Simulation summary

1. α-cristobalite SiO2(101) with 4.9 single silanols per nm², reaction Sn-O-H* + Zr(NMe2)4 → Sn-O-Zr(NMe2)3* + HNMe2 (next cycle's ligand exchange; following O-H* + SnCl4 → O-SnCl3* + HCl and then O-SnCl3* + H2O → O-SnCl2(OH)* + HCl and then O-SnCl2(OH)* + H2O → O-SnCl(OH)2* + HCl and then O-SnCl(OH)2* + H2O → O-Sn(OH)3* + HCl; the grafted Sn is bonded to one O and one OH of the surface), 1.63 nm² cell: rev-vdW-DF2//r2SCAN+rVV10 (remark: r2SCAN+rVV10 missed its lab check on barriers; no saddle was found; the barrier from the intact adsorbed state is unknown; the starting surface has a lower form) overall Ea (max. rise from any state to a later state, incl. desorption) 1.19 eV
2. monoclinic HfO2 in P21/c, N on O's site next to N on O's site, on the O site with 3 Hf neighbours at a mean 2.08 Å and the O site with 3 Hf neighbours at a mean 2.08 Å, net spin 2 μB at charge +2 and 1 μB at charge +1: hybrid DFT (HSE06) (remark: the spin is unsure; the host also self-traps holes; such energies were too low in their lab check) vertical transition energy for radiative hole capture, initial charge state +1 1.24 eV, Franck-Condon photoionization energy for hole release from charge +2 3.76 eV